DFT results

With DFT (PBEsol), we obtain for LaO$_{6}$Sc$_{2}$Y (Cm) (ε_[100] = +2.25%, uniaxial) a strain energy per atom of 2.312 meV per atom and a uniaxial stress (+ tensile, − compressive) of 2.676 GPa.

With rigid-ion Morse (force field), we obtain for ordered Mg$_{0.5}$Zn$_{0.5}$O (P$\bar{6}$m2) (-1.5% equibiaxial strain in (10$\bar{1}$0)) a strain energy per atom of 2.490 meV per atom and an average in-plane stress (σ$_{xx}$ + σ$_{yy}$)/2 (tensile > 0) of -2.470 GPa.

With GFN1-xTB (tight binding), we obtain for InGa2N3 (P3m1) (+1% biaxial strain in the (0001) plane) a strain energy per atom of 1.538 meV per atom and an average in-plane stress (σ$_{xx}$ + σ$_{yy}$)/2 (tensile > 0) of 1.698 GPa.

With MEAM (force field), we obtain for 6H-SiC (P63mc) (+1% uniaxial strain along [11-20]) a strain energy per atom of 1.146 meV per atom and a uniaxial stress (+ tensile, − compressive) of 3.532 GPa.

With MEAM (force field), we obtain for CoCu$_{3}$ (Cmmm) (+3% equibiaxial strain in (001)) a strain energy per atom of 16.83 meV per atom and an average in-plane stress (σ$_{xx}$ + σ$_{yy}$)/2 (tensile > 0) of 7.410 GPa.

Calculations on Y3Sc2InN6 (Cm) (+1% biaxial strain in the (001) plane) with SevenNet-l3i5 (machine-learned potential) yield a strain energy per atom of 2.806 meV per atom and an average in-plane stress (σ$_{xx}$ + σ$_{yy}$)/2 (tensile > 0) of 3.287 GPa.

With PET-OMat-S (machine-learned potential), we obtain for Sr2ZrTiO6 (Fm-3m) (+3% uniaxial strain along [111], other dimensions held) a strain energy per atom of 9.454 meV per atom and a uniaxial stress (+ tensile, − compressive) of 7.322 GPa.

Calculations on InGa4AlN6 (Cm) (-1% biaxial strain in the (010) plane) with GFN1-xTB (tight binding) yield a strain energy per atom of 1.561 meV per atom and an average in-plane stress (σ$_{xx}$ + σ$_{yy}$)/2 (tensile > 0) of -1.860 GPa.

Calculations on tetragonal O$_{3}$PbTi (P4mm) (-2.4% equibiaxial strain in (110)) with vdW-DF-cx (remark: doubtful: it includes the strain energy of another functional's geometry) yield a strain energy per atom of -5.431 meV per atom.

Calculations on ordered ZnS$_{0.5}$Se$_{0.5}$ (P3m1) (+3% equibiaxial strain in (0001)) with SevenNet-l3i5 (machine-learned potential) yield a strain energy per atom of 14.05 meV per atom and an average in-plane stress (σ$_{xx}$ + σ$_{yy}$)/2 (tensile > 0) of 3.250 GPa.

Calculations on Cd6S2SeTe3 (Cm) (+1% biaxial strain in the (001) plane) with PET-MAD-S 1.6 (machine-learned potential) yield a strain energy per atom of 0.995 meV per atom and an average in-plane stress (σ$_{xx}$ + σ$_{yy}$)/2 (tensile > 0) of 0.521 GPa.

With PBE+D4, we obtain for Ga2NAs (P-4m2) (+1.5% shear strain between [001] and [110]) a strain energy per atom of 0.471 meV per atom and a shear stress of 0.850 GPa.

With CHGNet 0.3.0 (machine-learned potential), we obtain for HgInPt (P3m1) (-1.2% equibiaxial strain in (0001)) a strain energy per atom of 0.779 meV per atom and an average in-plane stress (σ$_{xx}$ + σ$_{yy}$)/2 (tensile > 0) of -0.442 GPa.

With DFT (LDA), we obtain for zircon-type ScPO4 (I41/amd) (+1% biaxial strain in the (001) plane, other dimensions held) a strain energy per atom of 2.420 meV per atom and an average in-plane stress (σ$_{xx}$ + σ$_{yy}$)/2 (tensile > 0) of 3.697 GPa.

With CHGNet 0.3.0 (machine-learned potential), we obtain for Ge$_{5}$Sn (I$\bar{4}$m2) (under uniaxial strain of +1.5% in the [001] direction, other dimensions fixed) (remark: doubtful: it relaxed to a cell whose proportions differ from the given one's by over 8%) a strain energy per atom of 1.124 meV per atom and a uniaxial stress (+ tensile, − compressive) of 0.948 GPa.

Calculations on Li$_{2}$NbO$_{6}$Sb (R$\bar{3}$) (ε_[11$\bar{2}$0] = +2%, uniaxial) with DFT (PBEsol) yield a strain energy per atom of 2.814 meV per atom and a uniaxial stress (+ tensile, − compressive) of 4.322 GPa.

With DFT (PBEsol), we obtain for AlInPSb (R3m) ((0001) in-plane biaxial strain of +2%, no out-of-plane cell relaxation) a strain energy per atom of 9.132 meV per atom and an average in-plane stress (σ$_{xx}$ + σ$_{yy}$)/2 (tensile > 0) of 2.582 GPa.

With PET-OMat-S+D3(BJ) (machine-learned potential), we obtain for W2Mo2SSe7 (Pm) (+3% biaxial strain in the (001) plane) a strain energy per atom of 23.29 meV per atom and an average in-plane stress (σ$_{xx}$ + σ$_{yy}$)/2 (tensile > 0) of 6.130 GPa.

With GFN1-xTB (tight binding), we obtain for GaAl3As4 (Amm2) (-1.2% biaxial strain in the (100) plane) a strain energy per atom of 2.354 meV per atom and an average in-plane stress (σ$_{xx}$ + σ$_{yy}$)/2 (tensile > 0) of -1.408 GPa.

Calculations on Zr2FePt3 (R-3m) (+3.6% shear strain between [0001] and [1-100]) with MACE-MPA-0 (machine-learned potential) yield a strain energy per atom of 4.573 meV per atom and a shear stress of 2.378 GPa.

Calculations on O$_{2}$Si (C222$_{1}$) (-1% equibiaxial strain in (001)) with BKS (force field) yield a strain energy per atom of 0.531 meV per atom and an average in-plane stress (σ$_{xx}$ + σ$_{yy}$)/2 (tensile > 0) of -0.574 GPa.

Calculations on As$_{3}$BiGa$_{4}$ (Pmm2) ((001) in-plane biaxial strain of +1.5%, no out-of-plane cell relaxation) with GFN1-xTB (tight binding) yield a strain energy per atom of 3.939 meV per atom and an average in-plane stress (σ$_{xx}$ + σ$_{yy}$)/2 (tensile > 0) of 1.498 GPa.

Calculations on low clinoenstatite MgO$_{3}$Si (shear strain of +1.12% between the [010] and [001] directions) with PET-OMAD-S (machine-learned potential) yield a strain energy per atom of 0.303 meV per atom and a shear stress of 0.821 GPa.

Calculations on Cd$_{3}$Se$_{2}$Te (Cmc2$_{1}$) ((010) in-plane biaxial strain of +2%, no out-of-plane cell relaxation) with SevenNet-l3i5+D3(BJ) (machine-learned potential) yield a strain energy per atom of 7.206 meV per atom and an average in-plane stress (σ$_{xx}$ + σ$_{yy}$)/2 (tensile > 0) of 1.806 GPa.